4H-SiC in P6_3mc, #186, C-site Cl, 4H polytype, hexagonal (h) C site, charge +3, no free-carrier scattering, 1e20 defects/cm³; PBEsol (partly with r2SCAN force constants) + T-matrix and Boltzmann transport (remark: the same calculation in r2SCAN missed its lab check on dopants that give free carriers; the defect's scattering is probably a little low; from a small supercell, whose images affect the defect strongly); defect contribution to the mean phonon scattering rate at 2 THz: 0.23 ns⁻¹; defect contribution to the mean phonon scattering rate at 3 THz: 1.4 ns⁻¹; defect contribution to the mean phonon scattering rate at 4 THz: 5.9 ns⁻¹; defect contribution to the mean phonon scattering rate at 6 THz: 170 ns⁻¹; defect contribution to the mean phonon scattering rate at 8 THz: 140 ns⁻¹; defect contribution to the mean phonon scattering rate at 12 THz: 87 ns⁻¹
H2 dissociation (H2* → 2 H*) on Mo(110) with 2.3 preadsorbed C6H6 per nm², 1.75 nm² cell; optB88-vdW//rev-vdW-DF2 (remark: the same calculation in rev-vdW-DF2 missed its lab check on clean surfaces' barriers); transition-state energy relative to the adsorbed reactant: 0.05 eV; activation energy of the reverse reaction from the separately adsorbed products: 0.97 eV; transition-state energy relative to the gas-phase reactant: -0.33 eV
Ru(cyclo[C(CHCH3)CHCHCHCH])(dmpd) adsorbed on Ru(0001), dmpd: 2,4-dimethylpentadienyl; rev-vdW-DF2; intramolecular Ru–H bond length of the adsorbed species: 1.93 Å
one rhenium atom on an unsupported, defect-free monolayer of 1H-MoS2, at the transition state for passing through; r2SCAN+rVV10 (remark: the top is a crossing of two electronic states); energy required to deform the sheet: 7.31 eV
transition state for MoO2Br2 + SiF(OSiH3)3 → MoO2BrF + SiBr(OSiH3)3 in the gas phase, singlet path; second reactant: a molecular model of a fluoride; surface modeled: silica; ωB97X-D3(BJ); length of the breaking Mo–Br bond: 2.58 Å; Mayer bond order for the Mo-Br bond being cleaved: 0.69; length of the breaking Si–F bond: 1.89 Å; Mayer bond order for the Si-F bond being cleaved: 0.49; forming Mo–F bond length: 2.14 Å; Mayer bond order of the forming Mo-F bond: 0.27
the reaction Sc(C2H5)Cl2* + H* → ScCl2* + C2H6* on Al/Sc-terminated Al3Sc(111); r2SCAN+rVV10//rev-vdW-DF2 (remark: this method puts whole depositions too far uphill); reaction energy for separately adsorbed reactants and products: 0.02 eV
isolated neutral Mo–Bi atom pair, lowest electronic state found, spin-unrestricted; scalar-relativistic r2SCAN (remark: spin-contaminated, so the true ground state's may differ); excess of α over β electrons at an interatomic distance of 0.5 Å: 1; excess of α over β electrons at an interatomic distance of 2.2 Å: 3; excess of α over β electrons at an interatomic distance of 2.4 Å: 3
gaseous AlEt3(PH3); PBE0-D3(BJ); central-atom-to-ligand Al-C distance: 1.983 Å; central-atom-to-ligand Al-P distance: 2.585 Å; IAO partial charge of the central Al atom: 0.91 e; Bader charge of the central Al atom: 2.29 e